DFT results

formula, space group, method, remark, result
HfHgCuNaO4, P2/c, r2SCAN, -, shear modulus 28 GPa; Young's modulus 74 GPa
FeVSi2O6, Pbca, r²SCAN+U, -, density 3.91 g/cm³; energy above competing phases 35 meV/atom
GaAl3O6, Pc, r2SCAN, -, density 4.78 g/cm³; energy above competing phases 99 meV/atom; cohesive energy 5.97 eV/atom
Al2Y2SrGe2Te3, Cm, r²SCAN+rVV10, -, bulk modulus 48 GPa
Cu24Al7Sn, I4/mmm, r2SCAN, -, volume 12.3 Å³ per atom
Ti4N5(001) surface, P-1, r2SCAN, -, work function 3.81 eV
NaReO3, Pm-3m, PBEsol, -, formation energy -1.77 eV per atom
Y5CSe4(001) surface, I4/m, RPBE, -, adsorption energy of N by RPBE -1.02 eV
Al3Mo2Si, C2, r2SCAN, -, magnetic moment 0.00 μB per atom
Al26Pt9Li12Si, P-3m1, BEEF-vdW, -, formation energy -0.58 eV per atom
Nb2S, Fmm2, HSE06, -, computed band gap 0.00 eV
Zn4TeO7, F-43m, HSE06, -, computed band gap 1.52 eV
ordered RuGa0.5Al0.5, Fm-3m, r2SCAN, -, magnetic moment 0.00 μB per atom
TbZr2Te4, C2/m, r2SCAN, 4f moments left out, largest atomic moment 0.26 μB; magnetisation 0.00 T; size of the spin polarisation at Fermi level 0.00 %; lead of parallel spins over the best other order -13 meV per magnetic atom
niobium germanium carbide MAX phase(20-21) surface, P6_3/mmc, r²SCAN+rVV10, -, surface energy 2.37 J/m²
AlZn4Be14Au16Ir10, I4/m, r2SCAN, -, magnetic moment 0.00 μB per atom